Calculations on RbKNa2Se2 (space group P4mm) with r2SCAN+rVV10 shifted to the HSE06 gap yield a refractive index perpendicular to the c axis at 589 nm of 2.01 and a refractive index nc at 589 nm of 2.04.
Calculations on Na2BaSi2O6 (space group P21) with r2SCAN shifted to the HSE06 gap yield a n (E ∥ b, λ = 589 nm) of 1.61, an index of refraction at 19° to the a-axis for a wavelength of 589 nm of 1.61 and a n(589 nm) at 21° from c of 1.63.
Calculations on Tl4Nb2S11 (space group P-1) with r2SCAN+rVV10 shifted to the HSE06 gap yield an index of refraction at 43° to the a-axis for a wavelength of 589 nm of 3.19, a n(589 nm) at 49° from c of 3.33 and a refractive index at 589 nm for light polarized in a second direction, also 49° from c of 3.53.
Calculations on Li2BaSbH (space group Cmcm) with r2SCAN shifted to the HSE06 gap yield a refractive index for 589 nm light polarised parallel to the a-axis of 3.02, a n (E ∥ b, λ = 589 nm) of 3.35 and a refractive index nc at 589 nm of 3.52.
Calculations on Sn4(C2O4)(PO4)2 (space group P21/c) with r2SCAN shifted to the HSE06 gap yield an index of refraction at 22° to the a-axis for a wavelength of 589 nm of 1.84, a n (E ∥ b, λ = 589 nm) of 1.94 and a n(589 nm) at 16° from c of 1.97.
Calculations on layered LiCoO2 (space group R-3m) with r2SCAN+U shifted to the HSE06 gap yield a refractive index perpendicular to the c axis at 589 nm of 2.37 and a refractive index nc at 589 nm of 2.14.
Calculations on EuBS3O12 (space group C2/c) with r2SCAN shifted to the HSE06 gap yield an index of refraction at 5° to the a-axis for a wavelength of 589 nm of 1.68, a n (E ∥ b, λ = 589 nm) of 1.73 and a RI at 589 nm (close to the ab-plane normal) of 1.80.
Calculations on K2PbSc2O6 (space group C2/m) with r2SCAN shifted to the HSE06 gap yield an index of refraction at 589 nm for light polarized perpendicular to the ab-plane of 1.83, a refractive index for 589 nm light polarised parallel to the a-axis of 2.03 and a n (E ∥ b, λ = 589 nm) of 2.03.
Calculations on K3NiPd3O8 (space group C2/m) with r2SCAN+U shifted to the HSE06 gap yield a RI at 589 nm (close to the ab-plane normal) of 2.19, a n (E ∥ b, λ = 589 nm) of 2.62 and an index of refraction at 5° to the a-axis for a wavelength of 589 nm of 2.83.
Calculations on Y(OH)2F (space group P21/m) with r2SCAN shifted to the HSE06 gap yield a n(589 nm) at 54° from c of 1.67, an index of refraction at 25° to the a-axis for a wavelength of 589 nm of 1.68 and a n (E ∥ b, λ = 589 nm) of 1.68.
With r2SCAN shifted to the HSE06 gap, we obtain for Sr4N2ClF (space group R-3m) a refractive index perpendicular to the c axis at 589 nm of 2.18 and a refractive index nc at 589 nm of 2.19.
Calculations on ordered Rb0.5Li0.5TbS2 (space group Cmcm) with r2SCAN shifted to the HSE06 gap yield a refractive index for 589 nm light polarised parallel to the a-axis of 2.37, a n (E ∥ b, λ = 589 nm) of 2.31 and a refractive index nc at 589 nm of 2.34.
Calculations on LiMn4O8 (space group P212121) with r2SCAN+U shifted to the HSE06 gap yield a refractive index for 589 nm light polarised parallel to the a-axis of 2.51, a n (E ∥ b, λ = 589 nm) of 2.50 and a refractive index nc at 589 nm of 2.41.
Calculations on CsAgTeF6 (space group P1) with r2SCAN shifted to the HSE06 gap yield an index of refraction at 16° to the a-axis for a wavelength of 589 nm of 1.54, a n(589 nm) at 31° from c of 1.61 and a principal refractive index at 589 nm (54° from b) of 1.61.
With r2SCAN shifted to the HSE06 gap + SOC, we obtain for K4BeBi2 (space group R-3m) a refractive index perpendicular to the c axis at 589 nm of 2.65 and a refractive index nc at 589 nm of 3.38.
With r2SCAN+rVV10 shifted to the HSE06 gap, we obtain for Rb3AuSe2 (space group R-3c) a refractive index perpendicular to the c axis at 589 nm of 1.91 and a refractive index nc at 589 nm of 2.31.
With r2SCAN+rVV10 shifted to the HSE06 gap, we obtain for C14H13N3O (space group P21) a n (E ∥ b, λ = 589 nm) of 1.71, a refractive index at 589 nm nearly parallel to a* of 1.88 and a n(589 nm) at 3° from c of 2.04.
With r2SCAN+rVV10 shifted to the HSE06 gap, we obtain for Sr6AsP2Cl3 (space group C2/m) an index of refraction at 589 nm for light polarized perpendicular to the ab-plane of 2.47, a n (E ∥ b, λ = 589 nm) of 2.60 and a refractive index for 589 nm light polarised parallel to the a-axis of 2.60.
Calculations on NaMnSeS (space group Pmmn) with r2SCAN shifted to the HSE06 gap yield a refractive index for 589 nm light polarised parallel to the a-axis of 4.59, a n (E ∥ b, λ = 589 nm) of 2.69 and a refractive index nc at 589 nm of 3.38.
With r2SCAN+rVV10 shifted to the HSE06 gap, we obtain for LaBi3Te6 (space group P21/m) a n (E ∥ b, λ = 589 nm) of 5.49, a n(589 nm) at 34° from c of 5.38 and an index of refraction at 14° to the a-axis for a wavelength of 589 nm of 5.94.
Calculations on CaBiS2F (space group P4/nmm) with r2SCAN+rVV10 shifted to the HSE06 gap yield a refractive index perpendicular to the c axis at 589 nm of 4.28 and a refractive index nc at 589 nm of 2.80.
With r2SCAN+rVV10 shifted to the HSE06 gap, we obtain for KAuSe2 (space group P4/mbm) a refractive index perpendicular to the c axis at 589 nm of 3.05 and a refractive index nc at 589 nm of 4.48.
Calculations on ordered HgI1.5Cl0.5 (space group Pmm2) with r2SCAN+rVV10 shifted to the HSE06 gap yield a refractive index for 589 nm light polarised parallel to the a-axis of 2.45, a n (E ∥ b, λ = 589 nm) of 2.71 and a refractive index nc at 589 nm of 2.55.
With r2SCAN shifted to the HSE06 gap + SOC, we obtain for PoS2 (space group C2/m) an index of refraction at 13° to the a-axis for a wavelength of 589 nm of 3.21, a n (E ∥ b, λ = 589 nm) of 5.20 and a n(589 nm) at 11° from c of 5.80.